Computed values

compound, space group, system, theory, result
Y2C3N6, "C2/m, monoclinic", "+2.4% (001) biaxial strain, out-of-plane dimension fixed", DFT-PBEsol, effective mass of electrons 0.78 mₑ
NbRh, "P4/mmm, tetragonal", -, DFT (LDA), DOS within ~0.2 eV of E_F 0.805 states/eV per atom; mean Fermi velocity ⟨v_F⟩ 6.201 10⁵ m/s
Ba2IrO6, "Fm-3m, cubic", (110)-plane biaxial strain: +4.5%, TM, DOS within ~0.2 eV of E_F 0.673 states/eV per atom
vacancy-ordered double perovskite Rb2SeBr6, Fm-3m, -, LAK, effective mass of electrons 0.41 mₑ